Calculations on rutile GeO2 (space group P42/mnm) with DFT-LDA yield a calculated electronic band gap of 1.58 eV. In the lab, it shows a band gap of 4.6 eV (rutile).

With r2SCAN+rVV10, we obtain for the (10-10) facet of Ni$_{2}$AgIn (space group No. 164) (14.6 Å thick film) a calculated electronic band gap of 0.00 eV.